- CuRb2Cs3Sb2 (R-3m), [0001], [11-20] shear strain component = +1.5%: r²SCAN mean distance to the nearest neighbour 3.296 Å, shortest distance from Cs to its first shell of neighbours 3.723 Å, longest distance from Cs to its first shell of neighbours 4.584 Å
- In2SSe2 (Imm2): r²SCAN mean distance to the nearest neighbour 2.494 Å, lattice constant a 4.108 Å, lattice constant b 12.22 Å, mean distance from the In site to its 4 nearest neighbours 2.581 Å
- LuSbO4 (I41/a), in the unit cell of LaSbO4: HSE06 mean distance to the nearest neighbour 2.000 Å, mean distance from the Lu site to its 8 nearest neighbours 2.479 Å
- RuLaNaH6 (F-43m), [001], [110] shear strain component = +2.25%: r²SCAN mean distance to the nearest neighbour 1.895 Å, shortest distance from Na to its first shell of neighbours 2.554 Å, longest distance from Na to its first shell of neighbours 2.610 Å
- Pb2Cd2P3Sb (C2), in the unit cell of Cd2Sn2P3Sb: r²SCAN mean distance to the nearest neighbour 2.572 Å, mean distance from the Pb site to its 4 nearest neighbours 2.657 Å
- LiTi2 (I4/mmm), in the unit cell of Ti2Ag: r²SCAN mean distance to the nearest neighbour 2.801 Å, mean distance from the Li site to its 12 nearest neighbours 2.939 Å
- YRb3Cl6 (R-3), in the unit cell of Rb3YBr6: r²SCAN mean distance to the nearest neighbour 2.913 Å, mean distance from the Cl site to its first shell of neighbours 2.681 Å
- Na2CdSTe (P3m1), +3.38% shear strain between [1-100] and [0001]: HSE06 mean distance to the nearest neighbour 2.731 Å, shortest distance from S to its first shell of neighbours 2.540 Å, longest distance from S to its first shell of neighbours 3.046 Å